Computed values

Within hybrid DFT (HSE06), a (110)-oriented slab of SrCaAuAg (about 8 Å thick, with Hg for the outermost Ag) is found to have a theoretical band gap of 0.00 eV.